DFT results

N3≡Ga• dangling bond near the SiO₂/GaN(11̄00) interface, 0.7 Å into the GaN from interface 2, total charge 0, reaction: Ga• + HF → Ga-F + H by DFT-HSE06 (remark: one path at one site in one model; an end point may not be fully relaxed; not checked against measurements) -> energy change from the isolated neutral dangling bond and gaseous HF to the initial state 0.07 eV, formation energy of the final state from the neutral dangling bond and gas-phase HF 0.97 eV, ΔE of reaction, isolated reactants to isolated products 0.83 eV
Ga dangling bond (two As and one O neighbours) near the interface of Al₂O₃ on Ga-terminated GaAs(001), 0.8 Å into the GaAs from interface 1, the upper cation-terminated (001) face of GaAs against Al2O3, total charge 0, reaction: among the atoms of Ga• + HF, a step that breaks As-Ga, Al-O and F-H and forms Al-F by DFT-r2SCAN (remark: one path at one site in one model; the start is hardly a minimum; not checked against measurements) -> energy change from the isolated neutral dangling bond and gaseous HF to the initial state -0.14 eV